Computed values

formula	case	theory	remark	E(-1/-2) − EV, with EV of amorphous InGaZnO4 [eV]
interstitial-type O defect near the boundary of non-crystalline Al2O3 on non-crystalline InGaZnO4	distance to interface 1 = 4.4 Å, in a-InGaZnO4, CN(O) = 2 at q = +2, CN(Ga) = 2 and CN(Zn) = 1 at q = -2	r²SCAN	one site in one model; a metastable level in HSE06; the glass itself may hold the carrier; includes a wider rearrangement of the stack; the defect moves or rebonds away from this site; not converged with the cell's size; the same calculation in HSE06 missed its lab check	0.79